{"formula": "VPdTe4", "case": "sheet", "xc": "DFT (r2SCAN)", "density of electronic states g(E) within roughly 0.4 eV on either side of the Fermi level [states/eV per atom]": 0.442, "spin polarization near E_F [%]": 17.75, "largest local magnetic moment (spin contribution) [Bohr magnetons]": 1.489}
{"formula": "Pt2AgSe4", "sg": "I4_1/amd", "case": "P incorporated on the Se sublattice, substituted fraction x = 1/16", "xc": "DFT (PBEsol)", "density of electronic states g(E) within roughly 0.4 eV on either side of the Fermi level [states/eV per atom]": 0.403}
{"formula": "MoIr6Rh", "sg": "P-6m2", "case": "neutral vacancy on the Ir sublattice (site 2 of 2), supercell of 24 atoms", "xc": "DFT (r2SCAN)", "density of electronic states g(E) within roughly 0.4 eV on either side of the Fermi level [states/eV per atom]": 0.935}
{"formula": "Ti6Mo2SiC3", "sg": "C2", "case": "neutral vacancy on the Mo sublattice, supercell of 24 atoms", "xc": "OFR2", "density of electronic states g(E) within roughly 0.4 eV on either side of the Fermi level [states/eV per atom]": 0.761}
{"formula": "RhCo4Al5", "sg": "P4/mmm", "xc": "DFT (r2SCAN)", "density of electronic states g(E) within roughly 0.4 eV on either side of the Fermi level [states/eV per atom]": 0.435}
{"formula": "Sc4RhZnGa2", "sg": "R-3m", "case": "neutral Zn antisite on the Ga site, supercell of 32 atoms", "xc": "vdW-DF2", "density of electronic states g(E) within roughly 0.4 eV on either side of the Fermi level [states/eV per atom]": 0.615}
{"formula": "InAu2Sb", "sg": "Cm", "xc": "MVS", "remark": "doubtful", "density of electronic states g(E) within roughly 0.4 eV on either side of the Fermi level [states/eV per atom]": 0.336}
{"formula": "Sr2Ag4GaSn3", "sg": "C222", "case": "In incorporated on the Sn sublattice (4-fold site), substituted fraction x = 1/9", "xc": "DFT (PBEsol)", "density of electronic states g(E) within roughly 0.4 eV on either side of the Fermi level [states/eV per atom]": 0.455}
{"formula": "Ti3MoC3N", "sg": "R3m", "case": "F incorporated on the C sublattice (site 1 of 3), substituted fraction x = 1/12", "xc": "DFT-LDA", "density of electronic states g(E) within roughly 0.4 eV on either side of the Fermi level [states/eV per atom]": 0.365}
{"formula": "LaLuCu2O5", "sg": "Cm", "xc": "DFT (r2SCAN)", "density of electronic states g(E) within roughly 0.4 eV on either side of the Fermi level [states/eV per atom]": 0.232}
{"formula": "Ru3Rh", "sg": "P6_3/mmc", "case": "Pt incorporated on the Ru sublattice, substituted fraction x = 1/18", "xc": "DFT (PBEsol)", "density of electronic states g(E) within roughly 0.4 eV on either side of the Fermi level [states/eV per atom]": 0.941}
{"formula": "indium monoantimonide-IV", "sg": "Cmcm", "case": "Bi incorporated on the In sublattice (site 2 of 2), substituted fraction x = 1/12", "xc": "DFT (r2SCAN)", "remark": "doubtful: this method may have relaxed the cell to another structure than the given one", "density of electronic states g(E) within roughly 0.4 eV on either side of the Fermi level [states/eV per atom]": 0.367}